Simulation summary

Q: What does harmonic transition-state theory on rev-vdW-DF2 give for the H-elimination step cyclo[CH2CH2CH2CHCH]* → cyclo[CH2CH2CHCHCH]* + H* on an Mo(111) slab (remark: this method missed its lab check on barriers)?
A: The base-10 logarithm of the forward reaction rate constant in s⁻¹ at 200 °C is 11.3, the base-10 logarithm of the forward reaction rate constant in s⁻¹ at 300 °C is 11.6, the base-10 logarithm of the forward reaction rate constant in s⁻¹ at 400 °C is 11.8, the log10(k_rev/s⁻¹) at 300 °C, per site at unit coverages is 7.8 and the base-10 logarithm of the reactive sticking coefficient at 300 °C is 0.0.

Q: What does harmonic transition-state theory on RPBE//rev-vdW-DF2 give for the reaction CCHCH(O)CC* → CCCHO* + CHC* on Ru(10-15)?
A: The base-10 logarithm of the forward reaction rate constant in s⁻¹ at 200 °C is 6.0, the base-10 logarithm of the forward reaction rate constant in s⁻¹ at 300 °C is 7.5, the base-10 logarithm of the forward reaction rate constant in s⁻¹ at 400 °C is 8.5 and the log10(k_rev/s⁻¹) at 300 °C, per site at unit coverages is -3.6.

Q: What does harmonic transition-state theory on r2SCAN+rVV10//rev-vdW-DF2 give for the reaction Rh(cyclo[CCH2CH2CHCHCH2CH2CH])(Cp)* → Rh(Cp)* + cyclo[CCH2CH2CHCHCH2CH2CH]* on Rh(211) (remark: the same calculation in rev-vdW-DF2 missed its lab check on barriers; the barrier may be far too high, as the path may not begin at the reactant's lowest pose; only an estimate, as no saddle converged; the slab's lower magnetic state isn't used)?
A: The base-10 logarithm of the forward reaction rate constant in s⁻¹ at 200 °C is -1.2, the base-10 logarithm of the forward reaction rate constant in s⁻¹ at 300 °C is 1.2, the base-10 logarithm of the forward reaction rate constant in s⁻¹ at 400 °C is 2.9 and the log10(k_rev/s⁻¹) at 300 °C, per site at unit coverages is -1.0.

Task: estimate the harmonic transition-state theory on rev-vdW-DF2 result for the reaction BO* → B* + O* on Si-terminated C54-TiSi2(111) (remark: this method missed its lab check on barriers; the surface itself rearranges).
Answer: base-10 logarithm of the forward reaction rate constant in s⁻¹ at 200 °C 1.5, base-10 logarithm of the forward reaction rate constant in s⁻¹ at 300 °C 3.2, base-10 logarithm of the forward reaction rate constant in s⁻¹ at 400 °C 4.4 and log10(k_rev/s⁻¹) at 300 °C, per site at unit coverages 1.4

Q: What does harmonic transition-state theory on r2SCAN+rVV10//rev-vdW-DF2 give for the elementary step CCCC* → CCC* + C* on Al3Ta(110) with Al termination (remark: the same calculation in rev-vdW-DF2 missed its lab check on barriers)?
A: The base-10 logarithm of the forward reaction rate constant in s⁻¹ at 200 °C is -1.1, the base-10 logarithm of the forward reaction rate constant in s⁻¹ at 300 °C is 1.5, the base-10 logarithm of the forward reaction rate constant in s⁻¹ at 400 °C is 3.3 and the log10(k_rev/s⁻¹) at 300 °C, per site at unit coverages is -5.9.

Task: estimate the harmonic transition-state theory on RPBE//rev-vdW-DF2 result for the reaction H2* + Cl* → HCl* + H* on Ir(111) precovered with 5.8 I per nm² (lateral cell area: 1.03 nm²) (remark: an adsorbed state may be short-lived; only a state on top of the layer, and a chemisorbed one may have been missed).
Answer: log10 of the forward rate constant in s⁻¹ at 200 °C, per site at unit coverages 3.4, log10 of the forward rate constant in s⁻¹ at 300 °C, per site at unit coverages 4.6 and log10 of the forward rate constant in s⁻¹ at 400 °C, per site at unit coverages 5.4